Simulation summary

[r²SCAN+rVV10] CaBiIn2Te4 (space group P2/m): volume = 31.9 Å³ per atom